DFT results

CrTi5C2N4 (space group P1, #1), neutral C monovacancy (next to 2 Cr and 4 Ti), 24-atom cell, from the pure elements by r²SCAN → E_form 1.01 eV
Ga6NP5 (space group P3m1, #156), neutral P monovacancy (site 5 of 5), 48-atom cell, from the pure elements by r2SCAN+D4 → E_form 3.42 eV
VTi3C3 (space group Cmcm, #63), neutral Ti monovacancy (site 2 of 2), 28-atom cell, from the pure elements by HSE06 (remark: doubtful: it includes the strain energy of another functional's geometry) → E_form 7.69 eV
HfGe3O8 (space group P2/m, #10), neutral Li in an interstitial position, 48-atom cell, from the pure elements by MACE-MPA-0 (machine-learned potential) → E_form -1.58 eV
Al3In5Sb8 (space group Cm, #8), neutral Al self-interstitial, 48-atom cell, from the pure elements by HSE06 (remark: doubtful: it includes the strain energy of another functional's geometry) → E_form 2.41 eV
Mo3Ta5 (space group Pmm2, #25), neutral Mo monovacancy (next to 4 Mo and 4 Ta), 32-atom cell, Mo-rich by r2SCAN+SOC (remark: doubtful: it includes the strain energy of another functional's geometry) → E_form 3.81 eV
NbTi3C2N2 (space group Pm, #6), neutral Ti monovacancy (site 2 of 4), 32-atom cell, from the pure elements by GGA-PBEsol → E_form 4.83 eV
PdRhIr (space group P-3m1, #164), neutral Ir on the Pd site, 54-atom cell, from the pure elements by GGA-PBEsol → E_form 0.35 eV
PtCoGe2 (space group P2_1/m, #11), neutral Co on the Pt site, 32-atom cell, from the pure elements by HSE06 (remark: doubtful: it includes the strain energy of another functional's geometry) → E_form 1.83 eV
Al4InSb5 (space group I-4m2, #119), neutral Al self-interstitial, 30-atom cell, from the pure elements by SOGGA (remark: doubtful: it includes the strain energy of another functional's geometry) → E_form 1.78 eV
TlRbC2O6 (space group R-3, #148), neutral Tl monovacancy, 40-atom cell, from the pure elements by LDA → E_form 6.47 eV
Bi2YbO4Cl (space group P4/mmm, #123), neutral Cl self-interstitial, 32-atom cell, from the pure elements by r²SCAN → E_form 1.98 eV
FeNb2 (space group I4/mmm, #139), neutral Fe on the Nb site, 27-atom cell, Nb-rich by GGA-PBEsol → E_form 0.19 eV
Zn2SSe (space group Pmc2_1, #26), neutral Zn monovacancy (site 4 of 4), 32-atom cell, from the pure elements by PBEsol+D3(BJ) (remark: doubtful: it includes the strain energy of another functional's geometry) → E_form 3.66 eV
Ga2In3Sc3N8 (space group C2/m, #12), neutral Ga on the In site (site 2 of 2), 48-atom cell, from the pure elements by HSE06 (remark: doubtful: it includes the strain energy of another functional's geometry) → E_form -0.58 eV
In9Au4Pd11 (space group Cmmm, #65), neutral Au self-interstitial, 48-atom cell, from the pure elements by r²SCAN → E_form 1.62 eV
Ge5Si2 (space group Cm, #8), neutral Si monovacancy (site 2 of 4), 42-atom cell, Ge-rich by r²SCAN (remark: doubtful) → E_form 2.98 eV
Al2AgZr2 (space group P4/mbm, #127), neutral Ag on the Zr site, 40-atom cell, from the pure elements by GGA-PBEsol → E_form 1.56 eV
In7Te (space group Fm-3m, #225), neutral In on the Te site, 32-atom cell, Te-rich by r²SCAN → E_form 0.30 eV
Zn6S3SeTe2 (space group Cm), neutral Zn vacancy (site 6 of 6), 24-atom cell, from the pure elements by PET-OMat-S (machine-learned potential) → E_form 2.39 eV
Au2Pd7Ta3 (space group I4/mmm, #139), neutral Ta monovacancy (next to 12 Pd), 24-atom cell, from the pure elements by r²SCAN → E_form 3.19 eV
AlSeO4F (space group P-1, #2), neutral Al on the Se site, 28-atom cell, from the pure elements by HSE06 (remark: doubtful: it includes the strain energy of another functional's geometry) → E_form 0.01 eV
Ni3Pt4Fe2 (space group C2/m, #12), neutral Fe on the Ni site (next to 4 Fe and 8 Pt), 36-atom cell, from the pure elements by HSE06 (remark: doubtful: it includes the strain energy of another functional's geometry) → E_form -0.17 eV
WNbCu6Te8 (space group P-4m2, #115), neutral Te self-interstitial, 32-atom cell, from the pure elements by PET-OMAD-S (machine-learned potential) → E_form 2.26 eV
AlInAs2 (space group Amm2, #38), neutral As monovacancy (next to 3 Al, 1 As and 1 In), 48-atom cell, from the pure elements by r²SCAN → E_form 0.75 eV
Sr2RuRhSi2 (space group P-4m2), neutral B interstitial, 24-atom cell, from the pure elements by LDA (remark: doubtful: it includes the strain energy of another functional's geometry) → E_form 1.12 eV
NbAlSc2O7 (space group Cm, #8), neutral O monovacancy (site 4 of 5), 33-atom cell, from the pure elements by GGA-PBEsol → E_form 6.02 eV
GaPtSi (space group F-43m, #216), neutral Ga monovacancy, 48-atom cell, from the pure elements by r²SCAN (remark: doubtful) → E_form 1.39 eV
SnGePbSi5 (space group Cm, #8), neutral Sn on the Si site (site 3 of 3), 32-atom cell, from the pure elements by rev-vdW-DF2 (remark: doubtful: it includes the strain energy of another functional's geometry) → E_form 0.25 eV
Al3Pd (space group Pnma, #62), neutral Pd monovacancy, 32-atom cell, Pd-rich by SCAN+rVV10 (remark: doubtful: it includes the strain energy of another functional's geometry) → E_form 3.18 eV
LiCO2 (space group P2_1/c, #14), neutral C monovacancy, 32-atom cell, from the pure elements by MS-B86bl (remark: doubtful: it includes the strain energy of another functional's geometry) → E_form 3.28 eV
AlGa4Co (space group I4/mcm, #140), neutral Al on the Ga site, 24-atom cell, from the pure elements by PET-MAD-S 1.6 (machine-learned potential) → E_form -0.16 eV